DFT results

HgCd2 (No. 139), r2SCAN structure by r²SCAN + SOC -> areal ballistic conductance for transport normal to the (001) plane 0.609 ×10¹⁵ S/m², areal ballistic conductance for transport normal to the (100) plane 0.615 ×10¹⁵ S/m², areal ballistic conductance for transport normal to the (110) plane 0.629 ×10¹⁵ S/m², areal ballistic conductance for transport normal to the (101) plane 0.643 ×10¹⁵ S/m², areal ballistic conductance for transport normal to the (111) plane 0.645 ×10¹⁵ S/m²
YZn12 (I4/mmm), r2SCAN structure by r²SCAN + SOC -> areal ballistic conductance for transport normal to the (001) plane 0.589 ×10¹⁵ S/m², areal ballistic conductance for transport normal to the (100) plane 0.385 ×10¹⁵ S/m², areal ballistic conductance for transport normal to the (110) plane 0.405 ×10¹⁵ S/m², areal ballistic conductance for transport normal to the (101) plane 0.549 ×10¹⁵ S/m², areal ballistic conductance for transport normal to the (111) plane 0.522 ×10¹⁵ S/m²
LaNi2Si2 (No. 139), r2SCAN structure by LAK -> areal ballistic conductance for transport normal to the (001) plane 0.627 ×10¹⁵ S/m², areal ballistic conductance for transport normal to the (100) plane 0.623 ×10¹⁵ S/m², areal ballistic conductance for transport normal to the (110) plane 0.591 ×10¹⁵ S/m², areal ballistic conductance for transport normal to the (101) plane 0.663 ×10¹⁵ S/m², areal ballistic conductance for transport normal to the (111) plane 0.621 ×10¹⁵ S/m²
Mn5Si3-type Y5Si3, r2SCAN structure by r²SCAN + SOC -> areal ballistic conductance for transport normal to the (0001) plane 0.197 ×10¹⁵ S/m², areal ballistic conductance for transport normal to the (10-10) plane 0.161 ×10¹⁵ S/m², areal ballistic conductance for transport normal to the (11-20) plane 0.160 ×10¹⁵ S/m², areal ballistic conductance for transport normal to the (10-11) plane 0.191 ×10¹⁵ S/m²